{"compound": "Sc4Sb3Se", "space_group": "Cmmm", "system": "under biaxial strain of +0.5% in the (001) plane", "method": "PET-OMAD-S (machine-learned potential)", "strain energy [meV per atom]": 0.478, "mean in-plane stress σ_∥ (positive = tensile) [GPa]": 0.656}
{"compound": "V4CrCo3", "space_group": "P4/mmm", "system": "under biaxial strain of +2% in the (001) plane", "method": "SevenNet-l3i5 (machine-learned potential)", "atomic volume [Å3/atom]": 12.1}